Computed values

With DFT (r2SCAN), we obtain for LaNiRu2Ga4 (R-3m) a width of the hyperbolic frequency range of 0.00 eV and a mean imaginary part of the interband dielectric function from 800 to 2500 nm of 31.
Calculations on Rh3 Sr3 Zn1 (Cmcm, No. 63) with DFT (r2SCAN) yield a width of the hyperbolic frequency range of 0.00 eV and a mean imaginary part of the interband dielectric function from 800 to 2500 nm of 28.
With DFT (r2SCAN), we obtain for Pd1 Sc3 Zn2 (P3̄m1, No. 164) a width of the hyperbolic frequency range of 0.00 eV and a mean imaginary part of the interband dielectric function from 800 to 2500 nm of 21.
Calculations on Al2 La8 Mg1 (Immm, No. 71) with DFT (r2SCAN) yield a width of the hyperbolic frequency range of 0.00 eV and a mean imaginary part of the interband dielectric function from 800 to 2500 nm of 54.
Calculations on Ge2 Mg4 Pd1 Rh1 (P6̄m2, No. 187) with DFT (r2SCAN) yield a width of the hyperbolic frequency range of 0.30 eV and a mean imaginary part of the interband dielectric function from 800 to 2500 nm of 18.
Calculations on Mg3Ni (Pnma) with DFT (r2SCAN) yield a width of the hyperbolic frequency range of 0.00 eV and a mean imaginary part of the interband dielectric function from 800 to 2500 nm of 50.
With DFT (r2SCAN), we obtain for YMg3Au2 (Pmc21) a width of the hyperbolic frequency range of 0.00 eV and a mean imaginary part of the interband dielectric function from 800 to 2500 nm of 49.
With r2SCAN+rVV10, we obtain for Ba2 Pd1 Sn1 (R3m, No. 160) a width of the hyperbolic frequency range of 0.00 eV and a mean imaginary part of the interband dielectric function from 800 to 2500 nm of 23.
Calculations on Ag2 In1 Mg8 (C2/m, No. 12) with DFT (r2SCAN) yield a width of the hyperbolic frequency range of 0.00 eV and a mean imaginary part of the interband dielectric function from 800 to 2500 nm of 62.
Calculations on Ag1 La6 Sn1 (I4/mmm, No. 139) with DFT (r2SCAN) yield a width of the hyperbolic frequency range of 0.00 eV and a mean imaginary part of the interband dielectric function from 800 to 2500 nm of 55.
Calculations on B12 Ba1 La1 (P4/mmm, No. 123) with DFT (r2SCAN) yield a width of the hyperbolic frequency range of 0.00 eV and a mean imaginary part of the interband dielectric function from 800 to 2500 nm of 3.1.
With DFT (r2SCAN), we obtain for Hf2 Nb1 Te1 (P4/mmm, No. 123) a width of the hyperbolic frequency range of 0.00 eV and a mean imaginary part of the interband dielectric function from 800 to 2500 nm of 34.
Calculations on NiPtSb (P21/m) with DFT (r2SCAN) yield a width of the hyperbolic frequency range of 0.00 eV and a mean imaginary part of the interband dielectric function from 800 to 2500 nm of 25.
With DFT (r2SCAN), we obtain for Ag4 Ba3 Mg2 (C2/m, No. 12) a width of the hyperbolic frequency range of 0.00 eV and a mean imaginary part of the interband dielectric function from 800 to 2500 nm of 35.
Calculations on In1 Pd1 Zr6 (I4/mmm, No. 139) with DFT (r2SCAN) yield a width of the hyperbolic frequency range of 0.00 eV and a mean imaginary part of the interband dielectric function from 800 to 2500 nm of 51.
With DFT (r2SCAN), we obtain for Ag2 Ga9 Mg3 (Immm, No. 71) a width of the hyperbolic frequency range of 0.00 eV and a mean imaginary part of the interband dielectric function from 800 to 2500 nm of 64.